Simulation summary

- Ga2AlN3 in P3m1, temperature: 300: Boltzmann equation in PET-MAD, on a structure that the potential relaxed and DFT didn't MLIP-BTE fraction of phonon thermal conductivity arising from intermode tunneling at 300 K 0.52 %, four-phonon scattering fraction for heat-carrying phonons at 300 K (BTE, MLIP) 2.9 %, κ-weighted median phonon MFP (MLIP, BTE, 300 K) 229.4 nm, lattice thermal conductivity κa at 300 K (Boltzmann transport, ML potential) 156.48 W/m·K, κph,b (300 K, MLIP + BTE) 156.48 W/m·K, phonon thermal conductivity along the c axis at 300 K from the BTE with an ML potential 108.74 W/m·K
- trigonal ordered Mg2.5Zn0.5SbAs in #156, temperature: 300: Boltzmann equation in PET-MAD, on a structure that the potential relaxed and DFT didn't MLIP-BTE fraction of phonon thermal conductivity arising from intermode tunneling at 300 K 25.82 %, four-phonon scattering fraction for heat-carrying phonons at 300 K (BTE, MLIP) 9.7 %, κ-weighted median phonon MFP (MLIP, BTE, 300 K) 5.9 nm, lattice thermal conductivity κa at 300 K (Boltzmann transport, ML potential) 0.90 W/m·K, κph,b (300 K, MLIP + BTE) 0.90 W/m·K, phonon thermal conductivity along the c axis at 300 K from the BTE with an ML potential 0.83 W/m·K
- orthorhombic MgZnNBr in #61, temperature: 300: Boltzmann equation in PET-MAD, on a structure that the potential relaxed and DFT didn't MLIP-BTE fraction of phonon thermal conductivity arising from intermode tunneling at 300 K 22.75 %, four-phonon scattering fraction for heat-carrying phonons at 300 K (BTE, MLIP) 9.6 %, κ-weighted median phonon MFP (MLIP, BTE, 300 K) 15.9 nm, lattice thermal conductivity κa at 300 K (Boltzmann transport, ML potential) 1.89 W/m·K, κph,b (300 K, MLIP + BTE) 1.83 W/m·K, phonon thermal conductivity along the c axis at 300 K from the BTE with an ML potential 1.67 W/m·K
- monoclinic Cu2MgHfO4 in #10, temperature: 300: Boltzmann equation in PET-MAD, on a structure that the potential relaxed and DFT didn't MLIP-BTE fraction of phonon thermal conductivity arising from intermode tunneling at 300 K 2.73 %, four-phonon scattering fraction for heat-carrying phonons at 300 K (BTE, MLIP) 14.6 %, κ-weighted median phonon MFP (MLIP, BTE, 300 K) 33.6 nm, lattice thermal conductivity κa at 300 K (Boltzmann transport, ML potential) 5.63 W/m·K, κph,b (300 K, MLIP + BTE) 8.27 W/m·K, phonon thermal conductivity along the c axis at 300 K from the BTE with an ML potential 11.24 W/m·K
- orthorhombic AlSiSb in #44, temperature: 300: Boltzmann equation in PET-MAD, on a structure that the potential relaxed and DFT didn't MLIP-BTE fraction of phonon thermal conductivity arising from intermode tunneling at 300 K 0.08 %, four-phonon scattering fraction for heat-carrying phonons at 300 K (BTE, MLIP) 13.0 %, κ-weighted median phonon MFP (MLIP, BTE, 300 K) 630.7 nm, lattice thermal conductivity κa at 300 K (Boltzmann transport, ML potential) 49.03 W/m·K, κph,b (300 K, MLIP + BTE) 39.16 W/m·K, phonon thermal conductivity along the c axis at 300 K from the BTE with an ML potential 41.50 W/m·K
- cubic Cu3MoO6 in #205, temperature: 300: Boltzmann equation in PET-OMat, on a structure that the potential relaxed and DFT didn't MLIP-BTE fraction of phonon thermal conductivity arising from intermode tunneling at 300 K 26.52 %, four-phonon scattering fraction for heat-carrying phonons at 300 K (BTE, MLIP) 10.6 %, κ-weighted median phonon MFP (MLIP, BTE, 300 K) 49.3 nm, lattice thermal conductivity κa at 300 K (Boltzmann transport, ML potential) 1.87 W/m·K, κph,b (300 K, MLIP + BTE) 1.87 W/m·K, phonon thermal conductivity along the c axis at 300 K from the BTE with an ML potential 1.87 W/m·K
- tetragonal CaB2C2 in #140, temperature: 300, grain: 50: Boltzmann equation in PET-MAD, on a structure that the potential relaxed and DFT didn't MLIP-BTE fraction of phonon thermal conductivity arising from intermode tunneling at 300 K 1.40 %, four-phonon scattering fraction for heat-carrying phonons at 300 K (BTE, MLIP) 8.1 %, κ-weighted median phonon MFP (MLIP, BTE, 300 K) 22.1 nm, lattice thermal conductivity κa at 300 K (Boltzmann transport, ML potential) 37.57 W/m·K, κph,b (300 K, MLIP + BTE) 37.57 W/m·K, phonon thermal conductivity along the c axis at 300 K from the BTE with an ML potential 15.45 W/m·K
- orthorhombic Mg2BeTe3 in #44, temperature: 300: Boltzmann equation in PET-MAD, on a structure that the potential relaxed and DFT didn't MLIP-BTE fraction of phonon thermal conductivity arising from intermode tunneling at 300 K 0.51 %, four-phonon scattering fraction for heat-carrying phonons at 300 K (BTE, MLIP) 14.5 %, κ-weighted median phonon MFP (MLIP, BTE, 300 K) 121.6 nm, lattice thermal conductivity κa at 300 K (Boltzmann transport, ML potential) 15.83 W/m·K, κph,b (300 K, MLIP + BTE) 14.23 W/m·K, phonon thermal conductivity along the c axis at 300 K from the BTE with an ML potential 14.08 W/m·K